Formula; System; Method; Remark; Total electron impact ionisation cross-section at 10 eV [Å²]; Total electron impact ionisation cross-section at 12 eV [Å²]; Total electron impact ionisation cross-section at 15 eV [Å²]; Total electron impact ionisation cross-section at 20 eV [Å²]; Total electron impact ionisation cross-section at 30 eV [Å²]; Total electron impact ionisation cross-section at 50 eV [Å²]
gaseous AuMe(N2); name: (dinitrogen)(methyl)gold; binary-encounter-Bethe (BEB) theory on Hartree-Fock orbitals with an ωB97M-V threshold; "not checked against measurements; Hartree-Fock's electronic state may differ from DFT's"; 0.141; 0.489; 1.66; 3.97; 7.54; 10.6
gaseous AlCl(SMe); name: chloro(methanethiolato)aluminium; binary-encounter-Bethe (BEB) theory on Hartree-Fock orbitals with an ωB97M-V threshold; not checked against measurements; 0.357; 1.11; 2.82; 5.98; 9.89; 12.6
gaseous AgCl(PMe3); name: chloro(trimethylphosphine)silver; binary-encounter-Bethe (BEB) theory on Hartree-Fock orbitals with an ωB97M-V threshold; "not checked against measurements; Hartree-Fock's electronic state may differ from DFT's"; 0.384; 1.58; 3.50; 7.65; 13.9; 19.0
gaseous IrBr; name: iridium monobromide; binary-encounter-Bethe (BEB) theory on Hartree-Fock orbitals with an ωB97M-V threshold; "not checked against measurements; Hartree-Fock's electronic state may differ from DFT's"; 0.109; 0.933; 2.64; 5.17; 8.10; 10.1
gaseous BBr2I; name: dibromoiodoborane; binary-encounter-Bethe (BEB) theory on Hartree-Fock orbitals with an ωB97M-V threshold; not checked against measurements; 0.0420; 0.782; 3.07; 6.84; 11.2; 14.0
gaseous MeN=CH2; name: N-methylmethanimine; binary-encounter-Bethe (BEB) theory on Hartree-Fock orbitals with an ωB97M-V threshold; not checked against measurements; 0.0109; 0.285; 0.913; 2.30; 4.63; 6.69
gaseous Si(NMe2)(OH); name: (dimethylamido)(hydroxo)silicon; binary-encounter-Bethe (BEB) theory on Hartree-Fock orbitals with an ωB97M-V threshold; not checked against measurements; 0.279; 0.972; 2.03; 4.55; 8.45; 11.7
gaseous Zr(allyl)Cl3; name: (allyl)trichlorozirconium; binary-encounter-Bethe (BEB) theory on Hartree-Fock orbitals with an ωB97M-V threshold; "not checked against measurements; Hartree-Fock's electronic state may differ from DFT's"; 0.146; 0.491; 2.42; 7.06; 13.4; 18.5
gaseous OsH; name: osmium monohydride; binary-encounter-Bethe (BEB) theory on Hartree-Fock orbitals with an ωB97M-V threshold; "not checked against measurements; Hartree-Fock's electronic state may differ from DFT's"; 0.296; 0.863; 1.94; 3.57; 5.38; 6.47
gaseous AuCl(PMe3); name: chloro(trimethylphosphine)gold; binary-encounter-Bethe (BEB) theory on Hartree-Fock orbitals with an ωB97M-V threshold; "not checked against measurements; Hartree-Fock's electronic state may differ from DFT's"; 0.330; 1.41; 3.49; 7.95; 14.5; 19.9
gaseous Sn(vinyl)4; name: tetravinyltin; binary-encounter-Bethe (BEB) theory on Hartree-Fock orbitals with an ωB97M-V threshold; not checked against measurements; 0.195; 1.67; 4.45; 9.44; 16.8; 22.5
gaseous SbH2I; name: dihydridoiodoantimony; binary-encounter-Bethe (BEB) theory on Hartree-Fock orbitals with an ωB97M-V threshold; not checked against measurements; 0.220; 1.34; 3.50; 6.35; 9.47; 11.0